formula	case	method	remark	C_Q(¹⁷O) [MHz]
amorphous InGaZnO4 with a low mass density of 4.75 g cm⁻³	O atom (bonded to 1 In and 2 Ga at 1.84 to 2.28 Å), melt-quench model no. 2, without defects	LAK on r²SCAN geometries	such values missed their lab check; a learned potential made the glass	4.23